Simulation summary

| compound | space group | system | method | remark | result |
|---|---|---|---|---|---|
| diamond (C) | - | substitutional hydrogen impurity, neutral, 1 unpaired electron, H relaxed off the site, 1e20 defects/cm³ | PBEsol (partly with r2SCAN force constants) + T-matrix and Boltzmann transport | the same calculation in r2SCAN missed its lab check; leaves out scattering by the defect's spin or reorientation; from a small supercell, whose images affect the defect strongly | κ$_{L}$ (300 K, defect mass perturbation only) 1650 W/(m K); phonon thermal conductivity at room temperature with defect-induced force-constant changes but no mass difference 501 W/(m K) |
| α-Al$_{2}$O$_{3}$ | - | interstitial phosphorus, charge +3, no free-carrier scattering, 1e20 defects/cm³, averaged over directions | HSE06 (partly with r2SCAN force constants) + T-matrix and Boltzmann transport | the same calculation in r2SCAN missed its lab check on dopants that give free carriers; the defect's scattering is probably a little low | lattice thermal conductivity at room temperature with defect scattering from force-constant changes only (defect mass neglected) 26.4 W/(m K) |
| BN | F-43m, cubic | interstitial phosphorus, charge +1, no free-carrier scattering, 1e20 defects/cm³ | HSE06 (partly with r2SCAN force constants) + T-matrix and Boltzmann transport | the same calculation in r2SCAN missed its lab check on dopants that give free carriers; the defect's scattering is probably a little low | lattice thermal conductivity at room temperature with defect scattering from force-constant changes only (defect mass neglected) 300 W/(m K) |
| ZnInGaO$_{4}$ | R3m, rhombohedral | boron replacing zinc, ordered model, charge +1, no free-carrier scattering, averaged over directions | PBEsol (partly with r2SCAN force constants) + T-matrix and Boltzmann transport | the same calculation in r2SCAN missed its lab check on dopants that give free carriers; the defect's scattering is probably a little low; the real, disordered material conducts heat much less well | κ$_{lat}$(300 K) at a defect concentration of 1×10¹⁷ cm⁻³ 23.2 W/(m K); lattice thermal conductivity κ$_{L}$ (300 K, 1e18 defects/cm³) 23.1 W/(m K); lattice thermal conductivity κ$_{l}$ (300 K, 1e19 defects/cm³) 22.5 W/(m K); κ$_{ph}$ (T = 300 K, N$_{def}$ = 1 × 10²⁰ cm⁻³) 18.6 W/(m K); lattice part of the thermal conductivity at room temperature with 1 × 10²¹ defects per cm³ 11.2 W/(m K) |
| beta-Si$_{3}$N$_{4}$ | - | iron replacing silicon, charge -1, 5 unpaired electrons, no free-carrier scattering, 1e20 defects/cm³, averaged over directions | HSE06 (partly with r2SCAN force constants) + T-matrix and Boltzmann transport | the same calculation in r2SCAN missed its lab check on dopants that give free carriers; the defect's scattering is probably a little low; leaves out scattering by the defect's spin or reorientation; this method makes the pure crystal's conductivity far too high | phonon thermal conductivity at room temperature with defect-induced force-constant changes but no mass difference 123 W/(m K) |
| 3C-SiC | - | sodium replacing silicon, neutral, 3 unpaired electrons, 1e20 defects/cm³ | HSE06 (partly with r2SCAN force constants) + T-matrix and Boltzmann transport | the same calculation in r2SCAN missed its lab check; leaves out scattering by the defect's spin or reorientation; may not be converged in the phonon mesh; the change in the bonds probably reaches beyond the atoms calculated; from a small supercell, whose images affect the defect strongly | κ$_{lat}$ at room temperature with boundary scattering (L = 20 nm) 29.1 W/(m K); κ$_{lat}$ at room temperature with boundary scattering (L = 100 nm) 61.4 W/(m K); κ$_{lat}$ at room temperature with boundary scattering (L = 1000 nm) 104 W/(m K) |
| corundum-type Ga$_{2}$O$_{3}$ | - | arsenic replacing gallium, neutral, 1e20 defects/cm³, averaged over directions | r2SCAN + T-matrix and Boltzmann transport | this method missed its lab check; may not be converged in the phonon mesh | κ$_{L}$ (300 K, defect mass perturbation only) 16.3 W/(m K); phonon thermal conductivity at room temperature with defect-induced force-constant changes but no mass difference 14.1 W/(m K) |
| cubic InAs | F-43m, cubic | tin replacing indium, charge +1, no free-carrier scattering, 1e20 defects/cm³ | r2SCAN + T-matrix and Boltzmann transport | this method missed its lab check on dopants that give free carriers; the host's gap nearly or wholly closes in this functional | κ$_{L}$ (300 K, defect mass perturbation only) 24.1 W/(m K) |